{"formula": "As7 Ca8 F8 Mg8 O32 Se1 (201)", "sg": "C2, monoclinic", "xc": "DFT-r2SCAN", "surface energy γ [J m-2]": 0.70}
{"formula": "L12 MgAg3 (110)", "xc": "DFT-r2SCAN", "surface energy γ [J m-2]": 1.09}
{"formula": "In1 N3 Sc4 (10-12)", "sg": "P63/mmc, hexagonal", "xc": "r2SCAN+rVV10", "surface energy γ [J m-2]": 1.89}
{"formula": "CaCo2Si3", "sg": "I4/mmm", "case": "(001) surface, no spin", "xc": "DFT-r2SCAN", "surface energy γ [J m-2]": 1.52}
{"formula": "Nb3 V1 (111)", "sg": "Cmcm, orthorhombic", "xc": "DFT-r2SCAN", "surface energy γ [J m-2]": 2.36}
{"formula": "ScSi3", "sg": "Cmcm", "case": "(041) surface", "xc": "DFT-r2SCAN", "surface energy γ [J m-2]": 1.09}
{"formula": "anti-Th3P4-type Y4Sb3 (321)", "xc": "DFT-r2SCAN", "surface energy γ [J m-2]": 1.01}
{"formula": "scandium monogermanide (001)", "sg": "Cmcm, orthorhombic", "xc": "r2SCAN+rVV10", "surface energy γ [J m-2]": 1.45}
{"formula": "Ag1 F8 O40 Ti8 Tl7 W8 (100)", "sg": "Cm, monoclinic", "xc": "DFT-r2SCAN", "remark": "perhaps lowered by a distortion", "surface energy γ [J m-2]": 0.70}
{"formula": "orthorhombic ZnSnN2", "sg": "Pna21", "case": "(210) surface", "xc": "DFT-r2SCAN", "remark": "may be polar", "surface energy γ [J m-2]": 1.69}
{"formula": "B2 Fe1 Y1 (201)", "sg": "Pnma, orthorhombic", "xc": "DFT-r2SCAN", "surface energy γ [J m-2]": 1.92}
{"formula": "strontium tellurate (11-1)", "sg": "P21/c, monoclinic", "xc": "r2SCAN+rVV10", "surface energy γ [J m-2]": 0.80}
{"formula": "Be3 Ti2 Zn1 (20-23)", "sg": "P63/mmc, hexagonal", "xc": "DFT-r2SCAN", "surface energy γ [J m-2]": 2.39}
{"formula": "O8 Si1 Zr3 (112)", "sg": "I-42m, tetragonal", "xc": "r2SCAN+rVV10", "surface energy γ [J m-2]": 1.77}
{"formula": "B4 Mn1 Mo3 (10-1)", "sg": "Pm, monoclinic", "xc": "DFT-r2SCAN", "surface energy γ [J m-2]": 2.72}
{"formula": "Al1 Fe5 Mn2 (001)", "sg": "I4/mmm, tetragonal", "xc": "DFT-r2SCAN", "surface energy γ [J m-2]": 2.43}
{"formula": "Ba3 La1 Mn2 O8 (001)", "sg": "Amm2, orthorhombic", "xc": "DFT-r2SCAN", "surface energy γ [J m-2]": 0.50}
{"formula": "Co1 Ru3 (10-10)", "sg": "P-6m2, hexagonal", "xc": "DFT-r2SCAN", "surface energy γ [J m-2]": 2.71}
{"formula": "Ti2Ir6B", "sg": "Fm-3m", "case": "(110) surface", "xc": "DFT-r2SCAN", "surface energy γ [J m-2]": 2.83}
{"formula": "Ca2 I1 P1 (0001)", "sg": "R-3m, rhombohedral", "xc": "DFT-r2SCAN", "surface energy γ [J m-2]": 0.35}
{"formula": "Be4 Ti1 (110)", "sg": "I4/mmm, tetragonal", "xc": "DFT-r2SCAN", "surface energy γ [J m-2]": 2.36}
{"formula": "ZrTa2C2", "sg": "Immm", "case": "(103) surface", "xc": "DFT-r2SCAN", "surface energy γ [J m-2]": 2.20}
{"formula": "Hf1 O6 Sc1 Ta1 (10-11)", "sg": "P321, trigonal", "xc": "DFT-r2SCAN", "surface energy γ [J m-2]": 1.50}
{"formula": "Mg2 Sc2 Y1 (100)", "sg": "Cmcm, orthorhombic", "xc": "DFT-PBEsol", "surface energy γ [J m-2]": 1.11}
{"formula": "B4 Sc1 (111)", "sg": "P4/mbm, tetragonal", "xc": "r2SCAN+rVV10", "surface energy γ [J m-2]": 2.01}
{"formula": "GeTe3", "sg": "Pmm2", "case": "(010) surface", "xc": "r2SCAN+rVV10", "surface energy γ [J m-2]": 0.27}
{"formula": "Cd2 Cu1 In1 Se4 (001)", "sg": "I-42m, tetragonal", "xc": "r2SCAN+rVV10", "surface energy γ [J m-2]": 0.63}
{"formula": "Hf1 O8 Ti3 (01-1)", "sg": "P-1, triclinic", "xc": "r2SCAN+rVV10", "surface energy γ [J m-2]": 1.40}
{"formula": "Ba3 Mg1 O8 Pb2 (010)", "sg": "Pm, monoclinic", "xc": "DFT-r2SCAN", "surface energy γ [J m-2]": 0.77}
{"formula": "hematite (iron(III) oxide)", "case": "(10-17) slab", "xc": "r2SCAN+U+rVV10", "surface energy γ [J m-2]": 1.76, "experiment": "Fe2O3 (R-3c): mean surface energy 1.35 J/m² (300 K)"}
{"formula": "lithium tetracyanoborate (100)", "sg": "P-43m, cubic", "xc": "DFT-r2SCAN", "surface energy γ [J m-2]": 0.30}
{"formula": "Al1 O1 Ti3 (111)", "sg": "Pm-3m, cubic", "xc": "DFT-r2SCAN", "surface energy γ [J m-2]": 1.67}